Computed values

Formula, Case, Functional, Remark, Result
amorphous Al2O3 with 7.2 OH per nm², "C atom (in a molecule with no bond to the surface; bonded to O and Ru; one of 3 alike) of intact adsorbed tricarbonyl(2,3-dimethylbutadiene)ruthenium, coverage 0.90 per nm²", r2SCAN+rVV10, "one small patch, and a learned potential made the glass; the surface is metastable, as it has a lower form", r(C-O) 1.14 Å; r(C-Ru) 1.91 Å; Δz above the uppermost heavy atom of the adsorbate-free surface 3.3 Å
bare Ru(0001), "C atom (bonded to O and S) of intact adsorbed COS, coverage 0.99 per nm²", r2SCAN+rVV10, "at best metastable, as a reacted form is lower", r(C-O) 1.15 Å; r(C-S) 1.59 Å; Δz above the uppermost heavy atom of the adsorbate-free surface 3.0 Å